DFT results

Compound & Space group & Case & Theory & Remark & Result & experiment \\
\hline
CuMoTi$_{2}$ & P4/mmm & - & r2SCAN, quasi-harmonic to first order & - & r²SCAN orientation-averaged coefficient of linear thermal expansion at 300 K 9.0 ppm/°C; mean α$_{L}$ (r²SCAN, 300–1000 K) 9.6 ppm/°C; r2SCAN-calculated mean Grüneisen constant at 300 K 1.53; r2SCAN thermal pressure coefficient at 300 K 4.04 MPa/K & - \\
Cs2SiB4O9 & C2 & (010) surface & DFT (r2SCAN) & may be polar & specific surface energy 0.79 J/m2 & - \\
Ag$_{3}$Ba$_{4}$Li & Pmm2 & - & anisotropic Eliashberg theory in r2SCAN & - & superconducting transition temperature from anisotropic Eliashberg theory in r2SCAN, including any correction for spin-orbit coupling 0.0 K & - \\
arsenopyrite-type RhP$_{2}$ & P2$_{1}$/c & start: r²SCAN & GW (G0W0@r2SCAN) & - & calculated VBM–CBM gap 0.86 eV & optical gap = 1.0 eV (300 K, direct, approximate) \\
InGeTe$_{3}$ & P$\bar{3}$1m & - & r2SCAN+rVV10 & - & vertical energy gap from the conduction band edge to the next band up 0.08 eV; smallest energy separation to the next band among states near the valence band maximum 0.00 eV; smallest principal effective mass of holes 0.43 m₀; effective hole mass m$_{h}$* along the direction of largest mass 0.79 m₀; depth of the highest opposite-spin valence state below the valence band maximum 0.00 eV; vertical energy spacing from the valence band edge to the next band below 0.00 eV & - \\
Ir$_{3}$GdB$_{2}$ & P6/mmm & - & DFT (r2SCAN) & - & shear modulus G 142 GPa; elastic modulus (E) 362 GPa & - \\
SnHfO$_{4}$ & P2/c & temperature: 300, grain: 20 & DFT (r2SCAN) & - & highest principal lattice thermal conductivity (LTC) at 300 K from an r2SCAN phonon BTE calculation 18.11 W/m·K; isotope-pure κ$_{ph}$ at T = 300 K, averaged over directions (BTE, r2SCAN) 16.18 W/m·K; 4ph scattering rate Γ$_{4ph}$ normalised by the total rate for heat-carrying modes at 300 K (BTE with r2SCAN force constants) 2.7 %; r2SCAN BTE mean free path Λ$_{50}$ at 50% thermal conductivity accumulation at 300 K 76.0 nm; phononic thermal conductivity κ$_{ph}$ parallel to the crystallographic a axis at 300 K from the BTE at the r2SCAN level 17.02 W/m·K; phonon thermal conductivity along b at 300 K from r²SCAN Boltzmann transport calculations 13.01 W/m·K & - \\
ordered GeTe$_{0.5}$Se$_{0.5}$ & P2$_{1}$/m & - & DFT (r2SCAN) & - & total magnetic moment per atom 0.00 μB/atom & - \\
TlMgBa$_{3}$ & Cmcm & - & r2SCAN+rVV10 & - & cell volume per atom 43.7 A^3/atom & - \\
Zn$_{2}$MgS$_{3}$ & Cmc2$_{1}$ & - & DFT (r2SCAN) & - & E$_{f}$ -1.20 eV atom⁻¹ & - \\
Ga$_{3}$RhYGe(100) surface & Cmcm & - & DFT (r2SCAN) & - & electron work function 4.25 eV & - \\
CoCsO$_{2}$ & P2$_{1}$/c & - & r2SCAN+U+rVV10 & - & calculated VBM–CBM gap 1.72 eV & - \\
ilmenite-type ZnSiO3 & R-3 & - & Boltzmann equation in r2SCAN & - & fraction of the phonon thermal conductivity carried by interband tunneling at 300 K (r2SCAN BTE) 3.59 %; ratio of κ$_{L}$ in the most conductive direction to that in the least conductive at 300 K (Boltzmann transport, r²SCAN) 1.72; smallest principal value of the lattice thermal conductivity tensor at 300 K from the Boltzmann transport equation with r²SCAN 8.47 W/m·K; average frequency-normalised phonon broadening at 300 K at the r2SCAN level 1.4 %; lattice thermal conductivity (κ$_{xx}$ + κ$_{yy}$ + κ$_{zz}$)/3 at 300 K (r2SCAN, BTE) 12.56 W/m·K & - \\
olivine Mg$_{2}$SiO$_{4}$ & - & - & r2SCANh, of the electrons alone, at long wavelengths & - & refractive index anisotropy (Δn) 0.030; refractive index n 1.635 & size of the birefringence = 0.035 (forsterite, at 589 nm, gamma minus alpha), refractive index = 1.65 (orthorhombic, at 589 nm) \\
Mn$_{3}$Li$_{2}$O$_{7}$ & P$\bar{1}$ & - & DFT (r2SCAN) & - & cell volume per atom 9.8 A^3/atom & - \\
ordered Sn$_{0.5}$Si$_{0.5}$C & Pna2$_{1}$ & carriers: holes, per-atom: 0.1 & DFT (r2SCAN) & - & r2SCAN T$_{c}$ for p-type doping of 0.1 holes per atom 0.7 K; r2SCAN-based critical temperature for superconductivity in anisotropic theory under p-type doping of 0.1 holes per atom 0.7 K; e-ph coupling parameter for 0.1 doped holes per atom using the r²SCAN functional 0.35; logarithmic average phonon frequency ω$_{log}$ at 0.1 holes per atom in r2SCAN 44.6 meV & - \\
Ga$_{6}$Fe$_{6}$Zr & Immm & - & r2SCAN+DMFT at 600 K with a fixed double counting & - & daylight transmittance of a 10 nm film of the metal from dynamical mean-field theory 22 %; paramagnetic gap from the DMFT optics calculation 0.0 eV; DMFT optical conductivity integrated up to 0.5 eV, normalized to the band-structure value 69 %; α$_{DMFT}$(λ = 5000 nm) 26.0 per μm; reflectance at a wavelength of 5000 nm from dynamical mean-field theory 82 %; flat-surface solar absorptivity calculated by DMFT 42.8 % & - \\
CuAs$_{2}$O$_{6}$ & C2/m & - & r2SCAN+U, with HSE06's ε∞ & - & total (electronic + ionic) dielectric constant 11.1 & - \\
Ag2BeGeO4 & I-4 & - & phonons at Γ and the response to a field (r2SCAN) & - & static dielectric constant used in AMSET 10.4; effective polar optical phonon energy 42 meV & - \\
GaRhSr$_{2}$ & R3m & - & rev-vdW-DF2 & - & total magnetic moment per atom 0.00 μB/atom & - \\
Ti$_{3}$InSe$_{6}$ & P$\bar{3}$m1 & - & r2SCAN+rVV10 & - & photon-energy span of the hyperbolic band 0.00 eV; CIELAB chroma 11; CIELAB L* 67; CIE a* 8; CIELAB b* 7; plasma energy (minimum over polarisation directions) 0.62 eV & - \\
V$_{2}$FeAgO$_{7}$ & P$\bar{1}$ & - & DFT (r2SCAN) & without scattering by spins & phononic thermal conductivity κ$_{ph}$ parallel to the crystallographic a axis at 300 K from the BTE at the r2SCAN level 1.71 W/m·K; phonon thermal conductivity along b at 300 K from r²SCAN Boltzmann transport calculations 1.64 W/m·K; lattice thermal conductivity along [001] at 300 K obtained by solving the BTE with r2SCAN force constants 1.63 W/m·K; isotope-pure κ$_{ph}$ at T = 300 K, averaged over directions (BTE, r2SCAN) 1.68 W/m·K; highest principal lattice thermal conductivity (LTC) at 300 K from an r2SCAN phonon BTE calculation 1.75 W/m·K & - \\
IrSrBa$_{2}$ & Immm & - & r2SCAN+rVV10 & - & mass density 5.09 g/cc; E$_{hull}$ (compound itself excluded from the hull) 23 meV atom⁻¹; atomization energy per atom 3.67 eV atom⁻¹; density of states at the Fermi energy 0.67 per eV per atom & - \\
ordered Ge$_{0.125}$Si$_{0.875}$ & P$\bar{4}$3m & - & Boltzmann equation in r2SCAN & - & fraction of the phonon thermal conductivity carried by interband tunneling at 300 K (r2SCAN BTE) 0.37 %; ratio of κ$_{L}$ in the most conductive direction to that in the least conductive at 300 K (Boltzmann transport, r²SCAN) 1.00; smallest principal value of the lattice thermal conductivity tensor at 300 K from the Boltzmann transport equation with r²SCAN 68.61 W/m·K; r2SCAN Boltzmann-equation mean phonon linewidth relative to frequency at 300 K 0.30 %; r²SCAN-calculated mean κ$_{ph}$ at 300 K 68.61 W/m·K & - \\
Zr$_{3}$Sc$_{2}$N$_{4}$ & P$\bar{3}$m1 & - & DFT (r2SCAN) & the magnetic order is undecided & total magnetic moment per atom 0.05 μB/atom & - \\
InYSe$_{3}$ & Cmc2$_{1}$ & - & HSE06+D3 & - & calculated VBM–CBM gap 2.23 eV & - \\
Cu2MnS3 & Fdd2 & (101) surface & DFT (r2SCAN) & - & specific surface energy 0.52 J/m2 & - \\
Ti3MoGa2 & P-3m1 & - & DFT (PBEsol) & - & shear modulus G 76 GPa; elastic modulus (E) 195 GPa & - \\
Sr2VO4 & I4/mmm & - & DFT (r2SCAN) & - & cell volume per atom 13.1 A^3/atom & - \\
Cu$_{4}$Sc$_{3}$Si$_{4}$(121) surface & Immm & - & DFT (PBEsol) & - & specific surface energy 1.64 J/m2 & - \\
ZrMgO$_{3}$ & R$\bar{3}$ & - & hybrid DFT (HSE06) & - & calculated minimum direct energy gap 6.25 eV; calculated band gap with SOC 6.23 eV & - \\
tetragonal GeS2 & I-42d & - & DFT (PBEsol) & - & shear modulus G 14 GPa; elastic modulus (E) 34 GPa & GeS2 (amorphous): shear modulus = 6.06 GPa (glass, listed for glass transition range), Young's modulus = 20 GPa \\